Calculated properties

Si0.5Ge0.5(100), with OH on each dimer's Si and H on its Ge, on alternate sides of the row, band of the Ge-H stretch of GeH bonded to two Ge and Si (mixed with the Ge-H stretch of GeH bonded to Ge and two Si; one mode per cell), 1.2 nm² cell
functional: r2SCAN+rVV10
remark: not checked against measurements; this method's intensities are noisy on Si and Ge, and weak ones by twofold or more; one random arrangement of the alloy
IR band intensity per simulation cell (electric field along the surface normal): 100 km/mol

amorphous In-Ga-Zn-O (In:Ga:Zn = 1:1:2), Zn atom (bonded to 4 O; to 5 O without the defect; 2.42 Å from the defect) at an O vacancy (charge +2; the missing O was bonded to 1 In, 1 Ga and 2 Zn; nearest metals Zn at 2.4 Å, In at 2.5 Å, Zn at 2.7 Å, Zn at 2.9 Å and Ga at 3.0 Å)
functional: DFT-r2SCAN
remark: such values missed their lab check; a learned potential made the glass; includes a lasting rearrangement of the glass
QCC C_Q for Zn-67: 20.6 MHz
electric-field-gradient (EFG) asymmetry η: 0.83

elementary step SiI3* + * → SiI2* + I* on Mo(321)
functional: harmonic transition-state theory on optB88-vdW//rev-vdW-DF2
remark: the same calculation in rev-vdW-DF2 missed its lab check on barriers; a reactant or product has no intact minimum; further bonds break past the saddle
log10 k_fwd (s⁻¹) at 200 °C: 11.9
log10 k_fwd (s⁻¹) at 300 °C: 12.0
log10 k_fwd (s⁻¹) at 400 °C: 12.0

a-GaZnO (Ga:Zn = 5:1), O atom (neighbours Ga at 1.87 Å (which has 3 O), Ga at 1.89 Å (5 O), Ga at 1.89 Å (5 O); 2.86 Å from the defect) at an O vacancy holding one H (charge 0; as H on metal; the missing O was bonded to 2 Ga and 1 Zn; nearest metals Ga at 1.6 Å, Ga at 1.8 Å, Zn at 2.2 Å, Ga at 2.9 Å and Ga at 3.1 Å)
functional: LAK on r2SCAN geometries
remark: not checked against measurements; a learned potential made the glass; it may ionize in a larger cell; this form is never the stable one in HSE06
¹⁷O isotropic hyperfine coupling constant: -63.9 MHz
¹⁷O hyperfine tensor eigenvalue closest to zero: -50.8 MHz
intermediate-magnitude principal component of the oxygen-17 hyperfine interaction: -51.5 MHz
largest-magnitude principal value of the ¹⁷O hyperfine tensor: -89.4 MHz

Ti2Cd [No. 139], r2SCAN structure
functional: LAK
mean Fermi velocity vF: 4.32 ×10⁵ m/s

isolated neutral H–P atom pair, lowest electronic state found, head-on collision, by centre-of-mass energy
functional: scalar-relativistic LDA
remark: not checked against measurements
r_min(E = 1 eV): 0.980 Å
r_min(E = 3 eV): 0.922 Å
r_min(E = 10 eV): 0.796 Å
r_min(E = 30 eV): 0.625 Å
r_min(E = 100 eV): 0.3999 Å
r_min(E = 300 eV): 0.2279 Å

Ru(0001) slab carrying a complete H adlayer in the fcc hollows, reaction MoCl5 → MoCl4* + Cl*, 1.01 nm² cell
functional: rev-vdW-DF2//r2SCAN+rVV10
remark: not checked against measurements
ΔE_rxn (separated reactants → adsorbed products, surface annealed): -0.68 eV

elementary step C2H2* + * → CHC* + H* on Rh(111)
functional: harmonic transition-state theory on RPBE//rev-vdW-DF2
log10 k_fwd (s⁻¹) at 200 °C: 3.3
log10 k_fwd (s⁻¹) at 300 °C: 5.1
log10 k_fwd (s⁻¹) at 400 °C: 6.4
log10 of the backward rate constant in site⁻¹ s⁻¹ at 300 °C and unit coverages: 7.3
reactive sticking coefficient at 300 °C (log10): 0.0